Relaxed structures from a DFT study of interstitial O near the interface of SiO2 on the polar faces of GaN

They can include metastable forms and reference structures, such as a clean host or a free molecule. Learned potentials proposed many of the starting structures, and made any amorphous part.

A periodic cell (Ga158H12N150O147Si66, charge -1, net moment 1 μB), relaxed in HSE06:
533
Lattice="11.0371 11.4701 0 -11.9201 11.4701 0 0.483 -0.349 25.1699" pbc="T T T"
N -9.174 8.86 0.444
N -3.441 18.779 0.357
N -3.019 7.219 0.518
N 2.317 8.85 0.452
N -2.461 15.583 0.511
N -6.88 11.127 0.622
N 4.597 11.124 0.638
N -2.095 4.199 0.714
N 3.236 5.734 0.731
N 0.122 6.491 0.734
N -6.067 8.023 0.701
N 5.416 8.001 0.701
N -5.647 16.36 0.715
N 2.787 17.211 0.727
N -0.331 17.949 0.708
N -0.762 9.577 0.835
N 7.723 10.352 0.83
N 5.809 16.36 0.759
N -1.203 21.041 0.835
N -1.164 1.201 0.921
N 1.01 3.478 0.871
N -3.759 10.369 0.858
N -10.027 11.943 0.857
N 1.458 11.937 0.86
N -1.606 12.673 0.884
N -4.73 13.413 0.905
N 6.762 13.403 0.922
N 0.582 14.949 0.857
Ga -3.825 16.92 0.941
N -7.8 14.208 0.981
N 3.679 14.195 0.979
Ga 4.087 9.348 1.234
Ga -7.408 9.36 1.231
Ga -3.465 5.447 1.276
Ga 1.889 7.069 1.275
Ga -1.222 7.751 1.263
Ga 7.216 8.532 1.311
Ga -4.281 8.563 1.334
Ga -10.449 10.096 1.33
Ga 1.038 10.096 1.324
Ga 1.429 18.534 1.267
Ga -1.674 19.197 1.289
Ga -0.355 4.751 1.38
Ga 5.021 6.194 1.385
Ga -5.159 11.604 1.405
Ga 6.327 11.584 1.403
Ga -8.198 12.366 1.364
Ga 3.282 12.362 1.379
Ga -2.938 13.936 1.4
Ga 2.328 15.471 1.448
Ga -0.819 16.215 1.383
Ga 4.555 17.683 1.383
Ga 0.565 1.709 1.515
Ga -2.498 2.444 1.452
Ga 2.765 4.001 1.456
Ga -2.019 10.911 1.492
Ga 9.459 10.888 1.494
Ga 0.123 13.191 1.494
Ga -6.028 14.69 1.542
Ga 5.443 14.663 1.538
N -3.035 17.215 2.611
N -1.24 7.796 3.249
N -7.377 9.333 3.229
N 4.099 9.308 3.235
N 1.485 18.532 3.247
N -0.342 4.738 3.334
N -3.42 5.51 3.264
N -6.48 6.267 3.321
N 4.926 6.253 3.326
N 1.868 7.064 3.255
N 7.201 8.505 3.263
N -4.29 8.556 3.285
N -10.429 10.101 3.288
N 1.024 10.075 3.286
N -8.249 12.357 3.339
N -0.663 16.18 3.337
N -1.578 19.339 3.274
N 0.578 1.686 3.433
N -2.525 2.45 3.401
N 2.748 3.982 3.389
N -2.062 10.877 3.416
N 9.418 10.859 3.419
N -5.166 11.619 3.361
N 6.321 11.58 3.358
N 3.244 12.359 3.352
N 0.148 13.151 3.416
N -2.98 13.965 3.358
N 5.444 14.663 3.45
N 2.37 15.446 3.378
N -6.104 14.65 3.452
Ga 0.097 6.541 3.912
Ga -2.98 7.277 3.941
Ga 5.429 8.03 3.937
Ga -6.064 8.061 3.927
Ga -9.124 8.827 3.932
Ga 2.349 8.824 3.939
Ga -0.742 9.564 3.946
Ga -2.535 15.796 3.899
Ga 2.783 17.247 3.949
Ga -0.304 18.005 3.896
Ga -3.361 18.691 3.878
Ga -1.197 1.175 4.031
Ga 0.981 3.481 4.012
Ga -2.112 4.251 3.973
Ga -5.161 5.003 3.986
Ga 3.154 5.789 3.964
Ga -3.841 10.338 3.971
Ga 7.648 10.288 3.972
Ga -6.931 11.091 3.97
Ga 4.551 11.071 3.967
Ga -10.009 11.856 3.977
Ga 1.468 11.853 3.967
Ga -1.641 12.688 4.012
Ga -4.727 13.412 4.019
Ga 6.757 13.364 4.016
Ga -7.877 14.125 4.021
Ga 3.663 14.149 4.012
Ga 0.604 14.941 4.008
Ga -1.146 21.052 3.968
Ga -5.915 16.395 4.194
O -4.204 16.904 4.321
N 0.978 3.465 5.942
N -2.118 4.249 5.923
N 3.173 5.772 5.91
N 0.1 6.53 5.885
N -2.984 7.283 5.904
N 5.417 8.037 5.912
N -6.054 8.055 5.9
N -9.125 8.834 5.898
N 2.343 8.83 5.902
N -0.738 9.563 5.9
N -3.846 10.329 5.928
N 7.63 10.323 5.927
N -6.936 11.094 5.935
N 4.543 11.087 5.931
N -10.036 11.852 5.93
N 1.451 11.852 5.922
N 0.58 14.926 5.939
N -2.502 15.699 5.91
N 5.862 16.475 5.933
N 2.793 17.236 5.897
N -0.302 17.999 5.881
N -3.384 18.799 5.908
N -1.163 21.049 5.92
N -1.639 12.639 5.961
N 9.837 12.636 5.978
N -4.758 13.399 5.957
N 6.732 13.384 5.952
N -7.884 14.141 5.971
N 3.645 14.161 5.962
N -5.813 16.42 6.127
Ga -3.919 16.971 6.423
Ga -0.345 4.737 6.537
Ga 1.871 7.049 6.517
Ga -1.225 7.802 6.539
Ga -2.068 10.833 6.538
Ga 9.409 10.816 6.548
Ga -2.978 13.946 6.529
Ga 8.494 13.923 6.541
Ga -0.764 16.203 6.52
Ga 1.465 18.51 6.5
Ga -1.644 19.268 6.533
Ga 0.584 1.671 6.572
Ga 2.732 3.995 6.571
Ga -3.432 5.515 6.595
Ga 7.198 8.536 6.567
Ga -4.297 8.555 6.57
Ga -7.368 9.313 6.575
Ga 4.111 9.309 6.576
Ga 1.009 10.086 6.573
Ga -5.164 11.607 6.568
Ga 6.314 11.594 6.566
Ga -8.288 12.349 6.572
Ga 3.208 12.363 6.554
Ga 0.149 13.148 6.559
Ga -6.116 14.63 6.64
Ga 5.42 14.687 6.558
Ga 2.318 15.466 6.558
Ga 4.541 17.745 6.572
Ga 0.574 21.552 6.583
Ga 4.901 6.296 6.658
N 1.909 7.047 8.446
N 1.489 18.514 8.431
N 0.598 1.664 8.531
N 2.705 4.009 8.514
N -0.349 4.716 8.482
N -1.228 7.801 8.494
N -4.287 8.556 8.537
N 7.183 8.556 8.54
N -2.051 10.812 8.492
N 9.426 10.808 8.5
N -5.161 11.603 8.528
N 6.318 11.605 8.525
N -8.29 12.363 8.523
N 3.196 12.37 8.507
N 0.159 13.135 8.519
N -3.01 13.918 8.462
N 8.474 13.923 8.469
N 5.402 14.697 8.506
N 2.279 15.48 8.499
N -0.777 16.185 8.473
N -3.912 16.974 8.503
N 4.546 17.742 8.537
N -1.657 19.267 8.497
N -3.452 5.51 8.559
N 4.947 6.29 8.602
N -7.354 9.313 8.554
N 4.116 9.316 8.555
N 1.008 10.09 8.551
N -6.1 14.661 8.57
N 0.571 21.559 8.56
Ga 0.142 6.522 9.005
Ga -1.66 12.648 9.005
Ga 9.818 12.637 9.014
Ga -0.285 17.988 8.988
Ga -2.117 4.219 9.129
Ga 2.324 8.796 9.145
Ga -6.937 11.13 9.128
Ga 4.54 11.131 9.119
Ga -4.753 13.406 9.146
Ga 6.718 13.413 9.127
Ga -7.897 14.188 9.092
Ga 3.605 14.197 9.057
Ga -2.57 15.705 9.084
Ga 1.887 20.261 9.138
Ga 0.962 3.456 9.191
Ga 3.184 5.77 9.212
Ga -2.977 7.284 9.198
Ga -6.022 8.024 9.204
Ga 5.455 8.034 9.225
Ga -0.739 9.547 9.201
Ga -3.809 10.34 9.163
Ga 7.667 10.332 9.164
Ga -10.024 11.858 9.234
Ga 1.458 11.865 9.217
Ga 0.529 14.93 9.172
Ga -5.66 16.454 9.212
Ga 5.818 16.453 9.239
Ga 2.769 17.242 9.174
Ga -3.421 18.73 9.159
Ga -1.18 21.007 9.201
N 0.208 6.519 10.87
N -1.692 12.653 10.884
N 9.783 12.65 10.891
N 3.541 14.227 10.942
N -0.221 17.99 10.857
N -7.958 14.225 10.973
N -2.574 15.676 11.037
N -2.135 4.204 11.068
N 3.201 5.759 11.133
N 2.364 8.8 11.095
N -3.743 10.367 11.113
N 7.734 10.365 11.114
N -6.951 11.148 11.114
N 4.527 11.149 11.104
N -4.799 13.421 11.093
N 6.677 13.422 11.075
N 2.781 17.234 11.099
N 1.927 20.266 11.086
N 0.879 3.425 11.213
N -2.979 7.269 11.178
N -5.999 8.05 11.227
N 5.474 8.055 11.242
N -0.695 9.487 11.244
N 0.451 14.897 11.197
N -5.716 16.423 11.248
N -3.421 18.734 11.16
N -1.136 20.954 11.246
N -10.001 11.872 11.289
N 1.482 11.875 11.276
N 5.769 16.424 11.253
Ga -7.358 9.337 11.463
Ga 4.119 9.341 11.473
Ga -0.389 4.841 11.602
Ga -0.829 16.308 11.573
Ga -1.584 19.061 11.638
Ga 0.424 1.569 11.697
Ga -1.141 7.599 11.661
Ga -1.945 10.911 11.666
Ga 9.531 10.902 11.667
Ga -5.126 11.628 11.699
Ga 6.35 11.626 11.69
Ga -8.183 12.51 11.746
Ga 3.297 12.515 11.717
Ga -0.011 13.046 11.682
Ga -3 13.892 11.65
Ga 8.472 13.881 11.656
Ga -6.21 14.59 11.712
Ga 5.272 14.586 11.714
Ga -3.909 16.913 11.748
Ga 2.692 3.991 11.811
Ga -3.468 5.448 11.77
Ga 1.875 7.005 11.793
Ga 2.265 15.467 11.778
Ga 1.443 18.466 11.774
Ga -4.215 8.622 11.882
Ga 7.268 8.614 11.877
Ga 1.086 10.037 11.916
Ga 0.647 21.497 11.91
Ga 4.906 6.262 11.954
Ga 4.465 17.735 11.955
O -1.293 17.493 13.036
O -0.86 6.037 13.055
O -0.957 11.803 13.17
O 10.509 11.799 13.177
O -7.054 13.514 13.212
O 4.44 13.527 13.199
H 2.675 3.911 13.339
H 1.631 6.961 13.304
H 2.274 15.399 13.308
H 1.229 18.411 13.289
O -5.269 11.322 13.443
O 6.2 11.318 13.434
O -2.955 13.479 13.417
O 8.503 13.47 13.422
O -3.732 16.747 13.539
O -3.299 5.303 13.562
O -4.075 8.957 13.674
O 7.396 8.952 13.671
O -9.98 9.773 13.651
O 1.465 9.781 13.665
O 4.775 6.376 13.783
O 4.347 17.844 13.783
Si -1.88 5.577 14.244
Si -2.084 12.409 14.236
Si 9.378 12.402 14.241
Si -2.317 17.037 14.221
Si -4.396 10.374 14.394
Si 7.067 10.368 14.389
O -2.971 11.136 14.73
O 8.491 11.13 14.735
Si -6.971 13.891 14.81
Si 4.512 13.893 14.801
O 3.139 8.071 14.909
Si -9.081 9.489 14.937
Si 2.372 9.492 14.946
O -5.871 15.099 14.874
O 5.613 15.101 14.885
O 2.719 19.537 14.922
O -1.34 4.255 14.974
O -7.912 10.624 14.962
O 3.54 10.629 14.969
O -1.776 15.731 14.977
Si 3.913 6.669 15.112
Si 3.487 18.131 15.118
O -2.318 18.301 15.236
O 2.803 5.481 15.319
O -1.864 6.825 15.276
O -8.415 14.383 15.345
O 3.06 14.379 15.315
O 2.372 16.948 15.317
O -0.901 1.68 15.456
O -1.328 13.155 15.454
O 0.975 3.493 15.683
O 6.1 10.249 15.699
O -5.356 10.256 15.708
O -6.502 12.668 15.743
O 4.971 12.666 15.732
O 0.537 14.974 15.701
Si -0.591 3.2 15.932
Si 2.482 4.02 15.93
Si -1.03 14.676 15.936
Si 2.052 15.486 15.925
O -4.108 5.832 16.038
Si -6.728 11.077 15.975
Si 4.733 11.077 15.973
O -4.572 17.319 16.004
Si -5.153 15.791 16.152
Si 6.338 15.775 16.168
O 1.523 9.561 16.305
O 1.093 21.046 16.284
Si -2.961 6.935 16.443
Si -3.414 18.415 16.401
O -6.693 6.76 16.534
O 4.768 6.785 16.525
O 8.19 8.523 16.636
O -3.292 8.51 16.672
O -4.022 14.784 16.701
O 7.467 14.761 16.704
O -1.418 21.343 16.825
O -0.984 9.857 16.858
O -6.305 15.918 17.288
O 5.195 15.9 17.311
O -1.129 3.336 17.472
O 2.603 4.119 17.515
Si -2.46 9.643 17.496
Si 0.485 9.576 17.511
Si 9.023 9.656 17.457
O -7.227 10.794 17.486
O 4.239 10.803 17.486
O -1.579 14.806 17.472
O 2.216 15.565 17.507
Si 0.05 21.063 17.484
O -3.362 10.971 17.685
O 8.109 10.975 17.661
Si 5.26 5.938 17.837
O -2.817 17.925 17.82
O -2.361 6.455 17.865
Si 4.836 17.391 17.853
Si -2.657 3.195 18.046
Si -3.11 14.678 18.043
O 0.517 8.147 18.295
O 0.093 19.636 18.27
O -10.57 10.795 18.502
O 0.898 10.775 18.536
O -4.871 6.421 18.683
O 6.594 6.434 18.66
O -3.372 13.295 18.815
O 8.124 13.283 18.82
Si 2.746 4.863 18.919
O 4.057 5.822 18.903
Si 2.319 16.321 18.909
O 3.635 17.272 18.92
O -2.103 9.198 19.016
O 9.39 9.212 18.974
Si -7.036 11.28 19.017
Si 4.438 11.281 19.019
Si -3.907 11.785 18.991
Si 7.566 11.779 18.976
Si -3.791 17.448 19.025
O -3.117 4.353 19.091
Si -3.34 5.96 19.059
O 5.98 11.731 19.139
O -3.566 15.842 19.085
O 1.455 5.789 19.223
O -5.492 11.717 19.155
O 1.032 17.265 19.16
O -7.906 12.628 19.262
O 3.555 12.617 19.281
Si 0.983 7.291 19.593
Si 0.562 18.761 19.555
O 2.93 3.651 19.949
O -7.465 10.047 20
O 4.029 10.036 19.999
Si -10.721 11.334 20.029
O 2.46 15.113 19.951
Si 0.757 11.318 20.063
O 2.263 8.044 20.221
O 1.832 19.506 20.212
O 1.669 1.395 20.254
Si 9.452 10.125 20.318
O -3.314 11.093 20.336
O 8.151 11.071 20.316
O 1.209 12.857 20.273
Si -8.774 13.561 20.271
Si 2.686 13.557 20.285
Si -2.045 10.105 20.364
O 10.691 11.15 20.427
O -3.321 18.138 20.394
O -2.876 6.614 20.45
O -0.774 11.086 20.496
O -0.254 7.142 20.65
O -0.68 18.581 20.594
Si -8.62 9.364 20.928
Si 2.874 9.362 20.933
O -9.822 10.442 21.023
O 1.692 10.456 21.049
Si -2.135 18.852 21.232
Si -1.717 7.364 21.298
O -2.365 20.443 21.421
O -2.016 8.948 21.474
O -7.955 13.638 21.655
O 3.516 13.653 21.663
O -8.247 8.92 22.448
O 3.246 8.899 22.446
O -6.581 11.489 22.355
O 4.92 11.519 22.351
O -2.292 18.27 22.749
O -1.835 6.764 22.819
Si -7.097 12.93 22.805
Si 4.395 12.956 22.807
O -5.759 8.962 23.426
O -2.03 13.674 23.394
O -0.872 16.118 23.378
O 4.936 4.484 23.497
O 1.152 7.64 23.528
O 5.66 8.984 23.481
O 4.494 15.974 23.505
O 0.697 19.113 23.517
O -1.68 2.256 23.624
O -0.421 4.62 23.554
O 2.341 5.027 23.585
O 6.983 6.616 23.616
O -5.885 13.694 23.561
O 5.599 13.733 23.567
O -3.553 15.799 23.578
O 1.895 16.511 23.577
O 1.13 1.19 23.749
O -3.11 4.432 23.655
O -4.509 6.57 23.667
O 8.252 8.751 23.674
O 0.706 12.629 23.736
O 4.272 6.906 23.815
O -3.171 8.639 23.846
Si 2.327 8.685 23.787
O -1.564 10.638 23.845
Ga -5.871 10.701 23.802
Ga 5.594 10.729 23.818
O 9.9 10.693 23.828
O -4.126 11.224 23.819
O 3.828 18.394 23.821
Si -3.401 18.658 23.847
Si 1.859 20.167 23.783
Ga 0.785 5.896 23.948
Si -2.956 7.055 23.95
O -9.809 10.205 23.873
O 1.704 10.192 23.883
O 7.327 11.292 23.853
Si -2.07 15.192 23.891
Ga -5.31 15.442 23.934
Ga 0.317 17.359 23.921
O -8.223 12.515 23.957
O 3.276 12.513 23.96
Ga 6.165 15.489 23.978
Ga -0.613 0.919 24.121
Si -1.681 3.788 24.062
Si 3.791 5.374 24.106
Si -5.746 7.564 24.105
Si 5.729 7.562 24.103
Ga -1.047 12.356 24.074
Si 3.34 16.861 24.104
Si 8.431 10.225 24.239
Si -3.031 10.17 24.262
Si -9.602 11.749 24.273
Si 1.9 11.741 24.274
H 1.507 3.074 25.019
H -0.337 9.349 24.99
H 1.079 14.549 25.007
H -0.77 20.802 24.99
H -4.307 13.028 25.052
H 7.218 13.01 25.068
H -7.248 13.874 25.136
H 4.239 13.856 25.135
